First-principles data

| Crystal | Space group | Theory | Result |
|---|---|---|---|
| Ga2MnNb | P4/mmm | r2SCAN meta-GGA | gallium 4p occupation number per atom 2.3; Ga 4p-band center vs. EF (occupied states) -3.86 eV |
| CuC6O4N8H4 | P-1 | r2SCAN+rVV10 | copper 3d occupation number per atom 9.2; band center ε_3d − E_VBM of occupied Cu states -2.16 eV; carbon 2p occupation number per atom 2.3; band center ε_2p − E_VBM of occupied C states -5.07 eV; oxygen 2p occupation number per atom 4.4; band center ε_2p − E_VBM of occupied O states -3.30 eV |
| Ba3P4 | Fdd2 | r2SCAN+rVV10 | barium 5p occupation number per atom 6.0; band center ε_5p − E_VBM of occupied Ba states -13.28 eV; phosphorus 3p occupation number per atom 4.2; band center ε_3p − E_VBM of occupied P states -2.44 eV |
| KUWO6 | Imma | r2SCAN+U | tungsten 5d occupation number per atom 2.9; band center ε_5d − E_VBM of occupied W states -5.12 eV; oxygen 2p occupation number per atom 4.7; band center ε_2p − E_VBM of occupied O states -3.11 eV |
| parkerite-type Bi2Rh3Se2 | - | r2SCAN meta-GGA | selenium 4p occupation number per atom 4.3; Se 4p-band center vs. EF (occupied states) -4.07 eV |
| InMg2Sr5 | Pbam | r2SCAN meta-GGA | indium 5s occupation number per atom 1.7; In 5s-band center vs. EF (occupied states) -5.09 eV; indium 5p occupation number per atom 3.6; In 5p-band center vs. EF (occupied states) -0.99 eV |
| Bi5Ba8As | I-4 | r2SCAN+rVV10 | arsenic 4s occupation number per atom 1.8; As 4s-band center vs. EF (occupied states) -8.79 eV; arsenic 4p occupation number per atom 4.9; As 4p-band center vs. EF (occupied states) -0.79 eV |
| perovskite IrSrO3 | Pnma | r2SCAN meta-GGA | iridium 5d occupation number per atom 6.7; Ir 5d-band center vs. EF (occupied states) -3.68 eV; oxygen 2p occupation number per atom 5.0; O 2p-band center vs. EF (occupied states) -4.22 eV |
| MnNiCuTe3 | P21/m | r2SCAN+rVV10 | copper 3d occupation number per atom 9.7; Cu 3d-band center vs. EF (occupied states) -2.91 eV; nickel 3d occupation number per atom 8.9; Ni 3d-band center vs. EF (occupied states) -2.17 eV; manganese 3d occupation number per atom 5.6; Mn 3d-band center vs. EF (occupied states) -3.11 eV |
| ZnCoSc2C | P4/mmm | r2SCAN meta-GGA | carbon 2p occupation number per atom 3.5; C 2p-band center vs. EF (occupied states) -4.04 eV |
| CaICl | Pnma | r2SCAN+rVV10 | iodine 5p occupation number per atom 5.7; band center ε_5p − E_VBM of occupied I states -0.86 eV; chlorine 3p occupation number per atom 5.8; band center ε_3p − E_VBM of occupied Cl states -2.48 eV |
| AuAc2P2O | C2/m | r2SCAN meta-GGA | phosphorus 3p occupation number per atom 3.7; band center ε_3p − E_VBM of occupied P states -3.14 eV; oxygen 2p occupation number per atom 4.6; band center ε_2p − E_VBM of occupied O states -4.22 eV |